DFT results

With HISS, we obtain for an O vacancy near the interface of HfO2/SiO2 on the (110) surface of Si (0.5 Å into the amorphous SiO2 from interface 1, the upper (110) face of Si against SiO2, total charge 0, reaction: Si-Si + HF → Si-F + H-Si) (remark: one path at one site in one model; not checked against measurements) a formation energy of the initial state from the neutral site and gas-phase HF of 1.34 eV, a relative energy of the transition state (zero: separated neutral site and HF gas molecule) of 1.68 eV and a ΔE_FS vs. neutral site + HF(g) of -1.11 eV.
Calculations on near-interface oxygen vacancy in a-HfO2/a-SiO2, structural model 2 (1.2 Å into the amorphous SiO2 from interface 1, total charge 0, reaction: Si-Si + HF → Si-F + H-Si) with r²SCAN (remark: one path at one site in one model; an end point may not be fully relaxed; may include a change elsewhere in the stack; the reactants have a lower arrangement; not checked against measurements) yield a formation energy of the initial state from the neutral site and gas-phase HF of -0.39 eV.
With r²SCAN+rVV10, we obtain for a regular Ga-O bond near the interface of SiO2 on the polar faces of GaN (0.0 Å into the GaN from interface 1, the Ga face, (0001), of GaN against SiO2, total charge 0, reaction: among the atoms of Ga-O + HF, a step that breaks Ga-O, Ga-F and O-H and forms Ga-F, Ga-O and O-H) (remark: one path at one site in one model; may include a change elsewhere in the stack; not checked against measurements) a formation energy of the initial state from the neutral site and gas-phase HF of -1.27 eV and a ΔE_FS vs. neutral site + HF(g) of -1.93 eV.